Simulation summary

According to r2SCAN + spin-orbit coupling, MoNiP (P-62m, #189) (r2SCAN structure) has a (ρ₀λ)_a, constant mean free path of 16.2 ×10⁻¹⁶ Ω m², a ρλ along the c axis at constant λ of 17.9 ×10⁻¹⁶ Ω m² and a constant-mean-free-path ρλ (harmonic mean over the three principal axes) of 16.8 ×10⁻¹⁶ Ω m².
According to DFT (PBEsol), NiPdSi (P-62m, #189) (r2SCAN structure) has a (ρ₀λ)_a, constant mean free path of 21.4 ×10⁻¹⁶ Ω m², a ρλ along the c axis at constant λ of 15.7 ×10⁻¹⁶ Ω m² and a constant-mean-free-path ρλ (harmonic mean over the three principal axes) of 19.1 ×10⁻¹⁶ Ω m².
At the DFT (PBEsol) level, MoSi2-type Ti2Pd (r2SCAN structure) shows a (ρ₀λ)_a, constant mean free path of 10.3 ×10⁻¹⁶ Ω m², a ρλ along the c axis at constant λ of 13.3 ×10⁻¹⁶ Ω m² and a constant-mean-free-path ρλ (harmonic mean over the three principal axes) of 11.2 ×10⁻¹⁶ Ω m².
At the LAK level, Y4PtGa12 (Im-3m) (r2SCAN structure) shows a resistivity–mean free path product, constant-λ approximation of 27.9 ×10⁻¹⁶ Ω m².
According to hybrid DFT (HSE06), TaBe2 (Fd-3m) (r2SCAN structure) has a resistivity–mean free path product, constant-λ approximation of 16.8 ×10⁻¹⁶ Ω m².
According to LAK, BaBi3 (Pm-3m, #221) (r2SCAN structure) (remark: without dispersion, so weakly bound layers or chains may lie too far apart; the lattice has imaginary phonons at 295 K in one or more functionals) has a resistivity–mean free path product, constant-λ approximation of 13.4 ×10⁻¹⁶ Ω m².
According to hybrid DFT (HSE06), ZrCu2Cd (Fm-3m, #225) (r2SCAN structure) has a resistivity–mean free path product, constant-λ approximation of 17.5 ×10⁻¹⁶ Ω m².
At the LAK level, fcc elemental barium (r2SCAN structure) (remark: the lattice has imaginary phonons at 295 K in one or more functionals) shows a resistivity–mean free path product, constant-λ approximation of 75.2 ×10⁻¹⁶ Ω m².
At the r2SCAN + spin-orbit coupling level, Ta2Se3 (P21/m) (r2SCAN structure, axes b < a < c) shows a constant-mean-free-path ρλ (harmonic mean over the three principal axes) of 47.2 ×10⁻¹⁶ Ω m².
At the DFT (r2SCAN) level, HfOs2 (P63/mmc) (r2SCAN structure) shows a (ρ₀λ)_a, constant mean free path of 20.5 ×10⁻¹⁶ Ω m², a ρλ along the c axis at constant λ of 11.1 ×10⁻¹⁶ Ω m² and a constant-mean-free-path ρλ (harmonic mean over the three principal axes) of 16.0 ×10⁻¹⁶ Ω m².
According to DFT (PBEsol), A15 Mo3Sn (Pm-3n) (r2SCAN structure) has a resistivity–mean free path product, constant-λ approximation of 9.90 ×10⁻¹⁶ Ω m².
At the DFT (r2SCAN) level, vulcanite cupric telluride (Pmmn, #59) (r2SCAN structure, axes a < b < c) (remark: without dispersion, so weakly bound layers or chains may lie too far apart; the lattice has imaginary phonons at 295 K in one or more functionals) shows a (ρ₀λ)_a, constant mean free path of 9.25 ×10⁻¹⁶ Ω m², a resistivity–mean free path product for transport along b, constant-λ approximation of 13.4 ×10⁻¹⁶ Ω m², a ρλ along the c axis at constant λ of 662 ×10⁻¹⁶ Ω m² and a constant-mean-free-path ρλ (harmonic mean over the three principal axes) of 16.3 ×10⁻¹⁶ Ω m².
According to DFT (PBEsol), MAX-phase Mo2GaC (r2SCAN structure) has a (ρ₀λ)_a, constant mean free path of 7.59 ×10⁻¹⁶ Ω m², a ρλ along the c axis at constant λ of 15.8 ×10⁻¹⁶ Ω m² and a constant-mean-free-path ρλ (harmonic mean over the three principal axes) of 9.18 ×10⁻¹⁶ Ω m².
According to LAK, CsCl-type CaHg (r2SCAN structure) has a resistivity–mean free path product, constant-λ approximation of 10.5 ×10⁻¹⁶ Ω m².
At the DFT (r2SCAN) level, ScRuP (P-62m, #189) (r2SCAN structure) shows a (ρ₀λ)_a, constant mean free path of 94.1 ×10⁻¹⁶ Ω m², a ρλ along the c axis at constant λ of 6.49 ×10⁻¹⁶ Ω m² and a constant-mean-free-path ρλ (harmonic mean over the three principal axes) of 17.1 ×10⁻¹⁶ Ω m².
At the DFT (r2SCAN) level, HfGeTe (P4/nmm) (r2SCAN structure) shows a (ρ₀λ)_a, constant mean free path of 20.9 ×10⁻¹⁶ Ω m², a ρλ along the c axis at constant λ of 252 ×10⁻¹⁶ Ω m² and a constant-mean-free-path ρλ (harmonic mean over the three principal axes) of 30.1 ×10⁻¹⁶ Ω m².
At the DFT (r2SCAN) level, LuHCl (R-3m, #166) (r2SCAN structure) (remark: without dispersion, so weakly bound layers or chains may lie too far apart) shows a (ρ₀λ)_a, constant mean free path of 55.0 ×10⁻¹⁶ Ω m², a ρλ along the c axis at constant λ of 1290 ×10⁻¹⁶ Ω m² and a constant-mean-free-path ρλ (harmonic mean over the three principal axes) of 80.8 ×10⁻¹⁶ Ω m².
According to DFT (r2SCAN), La2Zn17 (R-3m, #166) (r2SCAN structure) has a (ρ₀λ)_a, constant mean free path of 22.0 ×10⁻¹⁶ Ω m², a ρλ along the c axis at constant λ of 21.1 ×10⁻¹⁶ Ω m² and a constant-mean-free-path ρλ (harmonic mean over the three principal axes) of 21.7 ×10⁻¹⁶ Ω m².
According to DFT (r2SCAN), LaRu3B2 (P6/mmm) (r2SCAN structure) has a (ρ₀λ)_a, constant mean free path of 11.9 ×10⁻¹⁶ Ω m², a ρλ along the c axis at constant λ of 8.71 ×10⁻¹⁶ Ω m² and a constant-mean-free-path ρλ (harmonic mean over the three principal axes) of 10.6 ×10⁻¹⁶ Ω m².
At the TASK level, 4H-metallic silver (remark: not checked against measurements) shows a (ρ₀λ)_a, constant mean free path of 8.44 ×10⁻¹⁶ Ω m², a ρλ along the c axis at constant λ of 8.77 ×10⁻¹⁶ Ω m² and a (ρ₀λ)_avg, average over transport directions, constant mean free path of 8.54 ×10⁻¹⁶ Ω m².
According to TASK, CuAuSn (I4/mmm, #139) (remark: not checked against measurements) has a (ρ₀λ)_a, constant mean free path of 9.30 ×10⁻¹⁶ Ω m², a ρλ along the c axis at constant λ of 15.3 ×10⁻¹⁶ Ω m² and a (ρ₀λ)_avg, average over transport directions, constant mean free path of 10.7 ×10⁻¹⁶ Ω m².
At the DFT (r2SCAN) level, LuOs2Si2 (I4/mmm, #139) (remark: not checked against measurements) shows a (ρ₀λ)_a, constant mean free path of 13.4 ×10⁻¹⁶ Ω m², a ρλ along the c axis at constant λ of 9.64 ×10⁻¹⁶ Ω m² and a (ρ₀λ)_avg, average over transport directions, constant mean free path of 11.8 ×10⁻¹⁶ Ω m².
At the DFT (r2SCAN) level, ZrPtSi (Pnma, #62) (r2SCAN structure, axes b < a < c) shows a (ρ₀λ)_a, constant mean free path of 176 ×10⁻¹⁶ Ω m², a resistivity–mean free path product for transport along b, constant-λ approximation of 101 ×10⁻¹⁶ Ω m², a ρλ along the c axis at constant λ of 152 ×10⁻¹⁶ Ω m² and a constant-mean-free-path ρλ (harmonic mean over the three principal axes) of 136 ×10⁻¹⁶ Ω m².
According to r2SCAN + spin-orbit coupling, D022 VNi3 (remark: not checked against measurements) has a (ρ₀λ)_a, constant mean free path of 12.4 ×10⁻¹⁶ Ω m², a ρλ along the c axis at constant λ of 11.4 ×10⁻¹⁶ Ω m² and a (ρ₀λ)_avg, average over transport directions, constant mean free path of 12.1 ×10⁻¹⁶ Ω m².
According to hybrid DFT (HSE06), TaNiP2 (Pnma, #62) (r2SCAN structure, axes b < a < c) has a (ρ₀λ)_a, constant mean free path of 20.6 ×10⁻¹⁶ Ω m², a resistivity–mean free path product for transport along b, constant-λ approximation of 24.5 ×10⁻¹⁶ Ω m², a ρλ along the c axis at constant λ of 34.5 ×10⁻¹⁶ Ω m² and a constant-mean-free-path ρλ (harmonic mean over the three principal axes) of 25.3 ×10⁻¹⁶ Ω m².
According to DFT (PBEsol), Lu3Pt4 (R-3, #148) (r2SCAN structure) has a (ρ₀λ)_a, constant mean free path of 26.0 ×10⁻¹⁶ Ω m², a ρλ along the c axis at constant λ of 22.0 ×10⁻¹⁶ Ω m² and a constant-mean-free-path ρλ (harmonic mean over the three principal axes) of 24.5 ×10⁻¹⁶ Ω m².
At the hybrid DFT (HSE06) level, NbPd2 (Immm) (remark: not checked against measurements) shows a (ρ₀λ)_a, constant mean free path of 6.38 ×10⁻¹⁶ Ω m², a resistivity–mean free path product for transport along b, constant-λ approximation of 8.31 ×10⁻¹⁶ Ω m², a ρλ along the c axis at constant λ of 15.4 ×10⁻¹⁶ Ω m² and a (ρ₀λ)_avg, average over transport directions, constant mean free path of 8.77 ×10⁻¹⁶ Ω m².
According to r2SCAN + spin-orbit coupling, delta-tungsten monocarbide (remark: not checked against measurements) has a (ρ₀λ)_a, constant mean free path of 30.3 ×10⁻¹⁶ Ω m², a ρλ along the c axis at constant λ of 34.3 ×10⁻¹⁶ Ω m² and a (ρ₀λ)_avg, average over transport directions, constant mean free path of 31.6 ×10⁻¹⁶ Ω m².
According to LAK, Zr3Cu2Zn (Fd-3m, #227) (r2SCAN structure) has a resistivity–mean free path product, constant-λ approximation of 18.2 ×10⁻¹⁶ Ω m².
At the hybrid DFT (HSE06) level, B82-Zr2Al (P63/mmc) (r2SCAN structure) shows a (ρ₀λ)_a, constant mean free path of 16.1 ×10⁻¹⁶ Ω m², a ρλ along the c axis at constant λ of 9.79 ×10⁻¹⁶ Ω m² and a constant-mean-free-path ρλ (harmonic mean over the three principal axes) of 13.3 ×10⁻¹⁶ Ω m².
At the DFT (r2SCAN) level, Nb3Be2 (P4/mbm, #127) (remark: not checked against measurements) shows a (ρ₀λ)_a, constant mean free path of 10.7 ×10⁻¹⁶ Ω m², a ρλ along the c axis at constant λ of 7.52 ×10⁻¹⁶ Ω m² and a (ρ₀λ)_avg, average over transport directions, constant mean free path of 9.39 ×10⁻¹⁶ Ω m².
According to DFT (PBEsol), La5Ru2 (C2/c, #15) (r2SCAN structure, axes b < c < a) has a constant-mean-free-path ρλ (harmonic mean over the three principal axes) of 28.9 ×10⁻¹⁶ Ω m².